First-principles data

We ran BEEF-vdW on phosphorus substituting for sulfur (P_S) in Y4SeS2 (R-3m) (on 1 of 8 sublattice sites) (remark: doubtful: it includes the strain energy of another functional's geometry) and found that its ΔE_sub is 0.56 eV.

We ran HSE06 hybrid DFT on Ge substituting for Si (site 4 of 4) in Co5Ni3Si4 (Pm) (1 in 8) and found that its ΔE_sub is 0.94 eV.

We ran MACE-MPA-0 (machine-learned potential) on platinum substituting for nickel (Pt_Ni) (8-fold site) in Ti3Ni4 (R-3) (on 1 of 16 sublattice sites) and found that its ΔE_sub is -0.85 eV.

We ran GGA-PBEsol on Al substituting for N in CuBC4N4 (P-43m) (1 in 16) and found that its ΔE_sub is 4.83 eV.

When nitrogen substituting for phosphorus (N_P) in cadmium germanium diphosphide chalcopyrite (on 1 of 16 sublattice sites) is calculated with HSE06 hybrid DFT, the ΔE_sub is 1.29 eV.

When Sn substituting for Ge in Ca3PdGa3Ge2 (P31m) (1 in 6) is calculated with DFT-LDA (remark: doubtful: it includes the strain energy of another functional's geometry), the ΔE_sub is 0.34 eV.

We ran GGA-PBEsol on tungsten substituting for vanadium (W_V) (next to 3 Ge and 7 Si) in V2Mo2Ge3Si5 (Amm2) (on 1 of 6 sublattice sites) and found that its ΔE_sub is 0.28 eV.

We ran optB88-vdW on platinum substituting for iridium (Pt_Ir) in Sc4Ir2In (R-3m) (on 1 of 8 sublattice sites) (remark: doubtful: it includes the strain energy of another functional's geometry) and found that its ΔE_sub is -0.47 eV.